Calculations on AgCuLiCsBr4 (C2, No. 5) with PET-OMAD-S (machine-learned potential) yield an ω_max(Γ) of the simulation cell of 311.1 cm^-1 and a mixing energy relative to CsLiCu2Br4 and CsLiAg2Br4 in the I222 structure of 2.017 meV atom⁻¹.
Calculations on SrCaPt3Zn intermetallic (R3m, No. 160) with PET-MAD-S 1.6 (machine-learned potential) yield an ω_max(Γ) of the simulation cell of 236.3 cm^-1 and a mixing energy relative to Ca2Pt3Zn and Sr2Pt3Zn in the R-3m structure of 10.31 meV atom⁻¹.